[r²SCAN] cubic OsAl (space group #221), Rh diffusion via vacancies, substitutional on the Os site, paired with V_Os: Bader atomic charge of rhodium in the transition-state configuration = -1.75 e, μ(Rh) at the transition state = 0 μ_B, relaxation volume ΔV_rel at the transition state = 1.7 Å³, shortest Rh–Al separation in the transition-state geometry = 2.59 Å, shortest Rh–Os separation in the transition-state geometry = 2.91 Å
[r²SCAN on r²SCAN+rVV10 geometries] bare Rh(111) surface, surface Rh atom (bonded to H and 9 Rh, and to Si of the adsorbate; 0.1 Å above the adsorbate-free surface's top heavy atom; one of 3 alike) beside reacted SiH3(NEt2) (split into C4H10NSi (on Rh) and 3 × H (on Rh)), surface concentration Γ = 1.01 nm⁻² (remark: other products may be lower): Bader effective charge of rhodium in the ground state = -0.31 e, QTAIM charge of Rh in the presence of the core hole, including the hole's charge = -0.35 e